{"formula": "β-copper pyroarsenate", "case": "+1.6% strain applied along the [001] axis", "xc": "HSEsol", "maximum spin magnetic moment on a single atom [μB]": 0.769}
{"formula": "Zn4Hg3Se3Te4", "sg": "R3m", "xc": "PBEsol", "average volume per atom [A^3/atom]": 28}